DFT results

the second intermediate in the aqueous oxidation of the Si-Ge bond of Si(GeH3)(OH)F-GeH3 (a cluster model of SiGe) by HO2⁻, 3 further explicit waters, etchant at 1 mol/L, multistep oxidation; at this point: with the bond broken and a new group on the center by B3LYP-D4/C-PCM => Si-Ge distance (bond to the leaving group) 5.495 Å